Computed values

Q: What does r2SCAN give for Y7Ru6Sn23 [P-3m1]?
A: The computed bandgap energy is 0.00 eV.

Q: What does r2SCAN+rVV10 give for C₁₄H₁₄N₂S₃ [P-1]?
A: The avg. Bader vol. (C) is 10.5 Å^3, the avg. Bader vol. (H) is 6.1 Å^3, the avg. Bader vol. (N) is 13.7 Å^3 and the avg. Bader vol. (S) is 27.3 Å^3.